crystal  symmetry  system  measured  functional  result
CaMg2  P6/mmm  -  -  DFT-PBEsol  theoretical density 1.747 g cm⁻³; nearest-neighbor distance averaged over all atoms 3.196 angstrom; lattice parameter a 5.289 angstrom; c-axis lattice parameter 3.480 angstrom; average nearest-neighbor distance at the 10-coordinate Mg site 3.369 angstrom
Cd2STe  Cm  -  -  DFT-PBEsol  theoretical density 5.462 g cm⁻³; nearest-neighbor distance averaged over all atoms 2.608 angstrom; lattice parameter a 16.08 angstrom; cell parameter along the b axis 4.369 angstrom; c-axis lattice parameter 7.517 angstrom; cell angle beta (conventional cell) 117.7 deg
AlHf2  I4/mcm  -  density = 10.283 g/cm³ (X-ray), a = 6.785, c = 5.385 Å (CuAl2 type)  DFT-PBEsol  theoretical density 10.74 g cm⁻³; nearest-neighbor distance averaged over all atoms 2.785 angstrom; lattice parameter a 6.766 angstrom; c-axis lattice parameter 5.186 angstrom; average nearest-neighbor distance at the 10-coordinate Al site 2.823 angstrom
rock-salt SrS  Fm-3m  +1.2% biaxial strain in the (001) plane  unstrained SrS (Fm-3m): density = 3.643 g/cm³  DFT-PBEsol  theoretical density 3.664 g cm⁻³; nearest-neighbor distance averaged over all atoms 2.973 angstrom; distance from sulfur to the closest atom in its first coordination shell 2.973 angstrom; distance from S to its farthest first-shell neighbor 3.020 angstrom; out-of-plane strain normal to (001) -0.359 %